Computed values

| Compound | Space group | Theory | Bulk elastic modulus [GPa] |
|---|---|---|---|
| Nd₂WO₆ | P2₁2₁2₁ | r²SCAN+U | 133 |
| Ta₂O₃ | R3̄ | r²SCAN | 164 |
| tetragonal W₅Si₃ | - | r²SCAN | 288 |
| PrFeN2 | Cmcm | r²SCAN | 159 |
| Sr₂PrY₂As₄Br | P6₃/mmc | r²SCAN+rVV10 | 56 |
| KBa₂CrNbReO₉ | P6₃mc | r²SCAN | 139 |
| BaMg2Zn4 | I4/mmm | r²SCAN | 45 |
| Ag₃Ru₅Te₁₀ | P2₁/c | r²SCAN+rVV10 | 104 |
| Tl2TaNb2S6 | R32 | r²SCAN+rVV10 | 67 |
| Ni3Ti-type ZrPt₃ | - | r²SCAN+rVV10 | 251 |
| LiIr₃O₈ | C2/m | r²SCAN | 185 |
| Dy₃PbB | Pm3̄m | GGA-PBEsol | 67 |